zinc-blende cadmium oxide by AM05 → theoretical band gap 0.0 eV; vs experiment: CdO (Fm-3m): optical gap = 2.5 eV (direct)